Simulation summary

We ran transition-state theory with Eckart tunneling on r²SCAN-D4//ωB97X-D3(BJ) on the gas-phase reaction Ru(cyclo[CHCHCHCHN])(EtCp) + SiH(NH2)3 → RuH(EtCp) + Si(NH2)3(cyclo[NCHCHCHCH]) (second reactant: a molecular model of a hydride on nitride; surface modeled: silicon nitride) (remark: not checked against measurements; in ωB97M-V at 300 °C it's limited by the products' separation, so only an upper bound; another of the model's groups binds in the highest saddle, which may lie too low) and found that its common logarithm of the high-pressure limiting rate coefficient in cm³ molecule⁻¹ s⁻¹ at 100 °C is -34.4, its common logarithm of the high-pressure limiting rate coefficient in cm³ molecule⁻¹ s⁻¹ at 200 °C is -28.8, its common logarithm of the high-pressure limiting rate coefficient in cm³ molecule⁻¹ s⁻¹ at 300 °C is -25.2 and its common logarithm of the high-pressure limiting rate coefficient in cm³ molecule⁻¹ s⁻¹ at 400 °C is -22.7.
When the gas-phase reaction Al(N(CH3)2)2(EtCp) → Al(cyclo[C(CHCH3)CHCHCHCH])(N(CH3)2) + HN(CH3)2 is calculated with transition-state theory on CCSD(T)//PBE0-D3(BJ) with Lindemann falloff (remark: the same calculation in ωB97M-V missed its lab check on main-group rates; the saddle lies below the separated products), the log10 of the upper limit to the rate constant in s⁻¹ at 300 °C in 100 Pa of N₂ is -1.5.
We ran TASK on H_i near the a-HfO₂/a-InGa₃Zn₂O₈ interface (within amorphous InGa₃Zn₂O₈, 3.3 Å off interface 2, attached to 1 O in charge state q = +1, to 1 O in charge state q = -1) (remark: one site in one model; a metastable level in HSE06; the glass itself may hold the carrier; includes a wider rearrangement of the stack; the H stays a proton, with its electrons on the stack's own atoms; not converged with the cell's size; a charge may be bound only by the small cell; the same calculation in HSE06 missed its lab check) and found that its thermodynamic transition level ε(0/-1) relative to the valence band maximum of amorphous InGa₃Zn₂O₈ is 2.26 eV.
When an isolated pair of neutral Co atoms (lowest electronic state found, relative to the separate atoms) is calculated with scalar-relativistic r²SCAN (remark: not checked against measurements; r2SCAN's free Co atom has a configuration that isn't the lowest in CCSD(T)), the interaction energy at a separation of 1.4 Å is 6.051 eV, the interaction energy at a separation of 1.5 Å is 2.538 eV, the interaction energy at a separation of 1.6 Å is 0.479 eV, the interaction energy at a separation of 1.8 Å is -1.460 eV and the interaction energy at a separation of 2 Å is -2.026 eV.
We ran r²SCAN+rVV10 on a substrate-free film of 19 cation planes cut parallel to (210) from a halite-type MgO crystal (Fm-3m) (clean surface) (remark: not checked against measurements) and found that its average metal–oxygen bond distance for surface O bonded to 4 cations is 2.06 Å, its mean Bader charge q_B of μ_4-O at the surface is -1.66 e, its average metal–oxygen bond distance for surface O bonded to 5 cations is 2.04 Å and its mean Bader charge q_B of μ_5-O at the surface is -1.66 e.
When a slab model of the monoclinic ZrO₂ (111) surface (P21/c, free-standing, 5 cation layers) (surface substitution 3 O → 2 N, coverage 1 per 49 Å² on each side) is calculated with one-shot HSE06 on r²SCAN+rVV10 orbitals and geometries (remark: not checked against measurements; the k-mesh can miss a band edge), the ionization energy averaged over both surfaces is 6.89 eV, the EA (average of both surfaces) is 1.92 eV and the calculated E_gap (counting any surface states) is 4.97 eV.
We ran LC-ωPBE-D3(BJ)/SMD//B3LYP-D4 on the HF-aided reaction of Si(NHSiH₃)₂F-NHSiH₃ (SiN cluster model) with liquid water to break the Si-N bond (1 M etchant, 3 more waters treated explicitly, associative channel) (remark: this method missed its lab check) and found that its ΔG(TS3, Si–N cleavage) vs. separated reactants at 25 °C is 35.6 kJ/mol and its G(product complex) − G(separated reactants) at 25 °C is -11.4 kJ/mol.
When P_{Si} in sinoite (disilicon dinitride oxide) (charge 0, spin 1/2, about C1 symmetry, nucleus: P with 1 O at 1.69 Å and 3 N at 1.70 to 1.81 Å, part of the defect and with the most spin) is calculated with DD-PBE0 on HSE06 geometries (remark: this charge is never the stable one; the isotropic part lacks core polarization), the A_iso(³¹P) is 3199 MHz and the ³¹P anisotropic hyperfine coupling constant b (A∥ = a + 2b) is 128 MHz.
We ran HSE06 on r²SCAN geometries on interstitial Cu in amorphous Sc₂O₃ (most stable site in each amorphous cell, cell-averaged) (remark: not checked against measurements; a learned potential made the glass) and found that its E(+1/+2) - E_VBM is 2.37 eV and its E(−1/+1) - E_VBM is 4.27 eV.
When NbNiAs [Pnma] (r2SCAN structure, axes b < a < c) is calculated with LAK + Boltzmann transport with a constant mean free path (remark: not checked against measurements), the orbital MR (B ⊥ I, Bλ = 100 T nm, three-axis average) is 7.8 %, the orbital MR (B ⊥ I, Bλ = 1000 T nm, three-axis average) is 200 %, the orbital Δρ_∥/ρ_0 averaged over three axes at Bℓ = 100 T·nm is 4.1 % and the orbital Δρ_∥/ρ_0 averaged over three axes at Bℓ = 1000 T·nm is 43 %.
When the Si-terminated TiSi(210) slab with Ti(CH₂)(CH₃) adsorbed (bulk axes b < c < a) is calculated with rev-vdW-DF2, the shortest adsorbate-to-substrate Ti–Si bond distance is 2.43 Å, the shortest bond from adsorbate Ti to surface Ti is 2.71 Å, the shortest adsorbate-to-substrate C–Si bond distance is 2.04 Å, the shortest adsorbate-to-substrate C–Ti bond distance is 2.33 Å, the shortest adsorbate-to-substrate H–Ti bond distance is 2.11 Å and the longest titanium-carbon bond length in the adsorbate is 2.21 Å.
When single hydrogen atom at an oxygen vacancy site in amorphous In-Ga-Zn oxide, cation ratio In:Ga:Zn = 1:3:6 (mean across sites) is calculated with DD-PBE0 (remark: a learned potential made the glass; not checked against measurements), the reaction energy per H atom for vacancy filling by H₂ gas (negative if favourable), vacancy charge 0 empty and +1 filled, E_F at the conduction band minimum is 0.10 eV and the reaction energy per H atom for vacancy filling by H₂ gas (negative if favourable), vacancy charge +2 empty and +1 filled, E_F at the conduction band minimum is -1.14 eV.
We ran r²SCAN+rVV10 on a full inhibitor layer of 1-hexyne (bound by BuCCH + H* → C6H11*) on a-SiO₂ slab with 4.1 surface OH per nm² (1.45 nm² surface unit cell, packing density 3.4 molecules/nm²) (remark: one patch of a glass that a learned potential made; the slab has a lower form; this layer may not form) and found that its energy of the highest occupied electronic state of the slab with respect to the vacuum level is -5.32 eV and its vacuum-referenced conduction band minimum (CBM) of the slab is -1.04 eV.
When Cl on O's site in amorphous Ga-Zn oxide (Ga:Zn = 1:1) (at an O site originally bonded to Ga at 1.83 Å, Ga at 1.88 Å, Zn at 1.99 Å, Fermi level at the conduction band minimum, against ½Cl2 and ½O2) is calculated with HSE06 (relaxed in HSE06) (remark: a learned potential made the glass; not checked against measurements; one site in one model; includes a lasting rearrangement of the glass), the E^f (q = +1) is 2.69 eV.
When Cl substituting for Ni at the Σ5 (210)[001] symmetric tilt grain boundary in CsCl-type NiAl (substituting for Ni 2.7 Å from the boundary plane, one solute atom per 0.73 nm²) is calculated with DFT-r2SCAN (remark: not checked against measurements), the energy change on moving the solute from a substitutional site in bulk NiAl to the segregation site is -0.54 eV.
We ran DFT-r2SCAN on an O atom (bonded to 2 In and 1 Ga; 3.20 Å from the defect) at interstitial H (charge +1; as a hydroxyl; nearest metals In at 2.6 Å, Ga at 2.6 Å, In at 2.6 Å, Ga at 2.6 Å and In at 2.9 Å) in amorphous 2:1:1 indium-gallium-zinc oxide (remark: not checked against measurements; a learned potential made the glass; includes a lasting rearrangement of the glass; without the cell's charged background, about 0.2 eV higher per unit of positive charge; with the core hole its sign may differ) and found that its initial-state O 1s core-level binding energy shift relative to the O average in the defect-free film is -0.02 eV and its defect-induced initial-state shift in the O 1s binding energy of the same atom is 0.06 eV.